Calculated properties

With RPBE on r2SCAN geometries, we obtain for the recoil ejection of HfCl4 from the surface of initially clean amorphous HfO₂ in which O is replaced by 2 Cl, 2.5 per square nanometre (outward-normal kick to the whole HfCl₄ group incl. shared ligands, 2 Hf-O and 4 Cl-Hf bonds to the surface, Hf 2.38 Å below the highest atom, 1.19 nm² cell, 0 K) (remark: not checked against measurements; a learned potential made the glass) an energy cost of removing a neutral HfCl₄ group with both fragment and surface held rigid of 11.37 eV.